[rev-vdW-DF2] tetragonal PbAgTeF [P4/nmm] (remark: doubtful): direction-averaged hole mass mh (harmonic mean) = 0.638 m_0
[vdW-DF] tetragonal Ca4AsTe2Cl [I4/mmm] (remark: doubtful): direction-averaged hole mass mh (harmonic mean) = 0.754 m_0
[DFT (PBEsol)] cubic GaPtV [F-43m] (remark: doubtful: the gap is so narrow that the bands may be inverted): direction-averaged hole mass mh (harmonic mean) = 0.342 m_0
[DFT (PBEsol)] tetragonal SnAlRe [I4mm] (remark: doubtful: the gap is so narrow that the bands may be inverted): direction-averaged hole mass mh (harmonic mean) = 0.635 m_0
[DFT (PBEsol)] monoclinic InCdCsBr2Cl4 [C2] (remark: doubtful): direction-averaged hole mass mh (harmonic mean) = 5.398 m_0
[DFT (r2SCAN)] Sr3In4O9 [R32] (remark: doubtful): direction-averaged hole mass mh (harmonic mean) = 1.956 m_0
[r²SCAN+D4] monoclinic Rb3Cs2H5 [C2/m] (remark: doubtful): direction-averaged hole mass mh (harmonic mean) = 1.196 m_0
[DFT (r2SCAN)] BaSrH3Br [C2/m]: direction-averaged hole mass mh (harmonic mean) = 0.397 m_0, frequency of the highest optical mode at Γ in the computed cell = 1016 1/cm, Ba2H3Br–Sr2H3Br mixing energy (P-3m1 endmembers as reference) = 7.373 meV per atom
[DFT (r2SCAN)] ScNiAs [F-43m]: direction-averaged hole mass mh (harmonic mean) = 0.272 m_0, modulus of rigidity (Hill average) = 74.11 GPa, Hill Young's modulus EH = 186.0 GPa, elastic stiffness coefficient c11 = 220.1 GPa, elastic stiffness coefficient c12 = 79.63 GPa
[DFT (PBEsol)] orthorhombic ZnSiSb2 [Pna21]: direction-averaged hole mass mh (harmonic mean) = 0.115 m_0, modulus of rigidity (Hill average) = 31.88 GPa, Hill Young's modulus EH = 80.48 GPa, Poisson's ratio (Voigt–Reuss–Hill average) = 0.262, polycrystalline longitudinal sound velocity = 4.372 km/s
[DFT (PBEsol)] monoclinic strontium metavanadate (SrV2O6) [C2/m]: direction-averaged hole mass mh (harmonic mean) = 1.500 m_0, modulus of rigidity (Hill average) = 44.14 GPa, Hill Young's modulus EH = 109.2 GPa, vt (polycrystal) = 3.284 km/s, θD from elastic constants = 462.4 K
[LAK] trigonal GaRbGeBr6 [P312] (remark: doubtful): direction-averaged hole mass mh (harmonic mean) = 4.986 m_0
[DFT (r2SCAN)] Rb2GaF5 [P4/mmm] (remark: doubtful): direction-averaged hole mass mh (harmonic mean) = 5.032 m_0
[r²SCAN+D3(BJ)-ATM] orthorhombic AlGa2In3Sb6 [C222]: direction-averaged hole mass mh (harmonic mean) = 0.068 m_0
[DFT (PBEsol)] Al2GeTe [I-42d]: direction-averaged hole mass mh (harmonic mean) = 0.196 m_0, modulus of rigidity (Hill average) = 28.73 GPa, Hill Young's modulus EH = 73.15 GPa, elastic stiffness coefficient c11 = 79.11 GPa, elastic stiffness coefficient c12 = 41.19 GPa
[r²SCAN+rVV10] triclinic calcium pyroantimonate (Ca2Sb2O7) [P-1] (remark: doubtful): direction-averaged hole mass mh (harmonic mean) = 4.123 m_0
[DFT (r2SCAN)] monoclinic BeNa2GeSe2S2 [C2]: direction-averaged hole mass mh (harmonic mean) = 0.593 m_0, frequency of the highest optical mode at Γ in the computed cell = 536.1 1/cm, Na2BeGeSe4–Na2BeGeS4 mixing energy (I-4 endmembers as reference) = 3.97 meV per atom
[DFT (r2SCAN)] RbKLi2Se2 [P4mm] (remark: doubtful): direction-averaged hole mass mh (harmonic mean) = 1.005 m_0
[TASK] orthorhombic Al4Ga2P3As3 [Pmm2]: direction-averaged hole mass mh (harmonic mean) = 0.331 m_0
[r²SCAN+rVV10] OsTlCl6 [R-3m]: direction-averaged hole mass mh (harmonic mean) = 1.197 m_0, max. atomic spin moment ms = 1.724 μB
[DFT (r2SCAN)] rhombohedral HfSnO3 [R3m]: direction-averaged hole mass mh (harmonic mean) = 0.895 m_0
[DFT (PBEsol)] orthorhombic YInSc3N5 [Imm2]: direction-averaged hole mass mh (harmonic mean) = 0.455 m_0, modulus of rigidity (Hill average) = 129.9 GPa, Hill Young's modulus EH = 318.5 GPa, Poisson's ratio (Voigt–Reuss–Hill average) = 0.226, polycrystalline longitudinal sound velocity = 8.081 km/s
[DFT (r2SCAN)] rhombohedral Zn2BeHgS4 [R3m]: direction-averaged hole mass mh (harmonic mean) = 0.538 m_0
[DFT (r2SCAN)] orthorhombic Au4K2Rb2Se3S [Imm2]: direction-averaged hole mass mh (harmonic mean) = 0.848 m_0, frequency of the highest optical mode at Γ in the computed cell = 320.7 1/cm, RbKAu2S2–RbKAu2Se2 mixing energy (Amm2 endmembers as reference) = 2.966 meV per atom